{"compound": "amorphous In-Zn oxide (In:Zn = 1:3)", "system": "O atom (bonded to 1 In and 3 Zn; 3.79 Å from the defect) at interstitial H (charge -1; as H on metal; nearest metals Zn at 1.6 Å, Zn at 1.8 Å, Zn at 1.8 Å, Zn at 2.5 Å and Zn at 3.3 Å)", "method": "LAK on r2SCAN geometries", "remark": "such values missed their lab check; a learned potential made the glass; usually not the lowest form at this charge", "nuclear quadrupole coupling constant C_Q of ¹⁷O [MHz]": -2.04}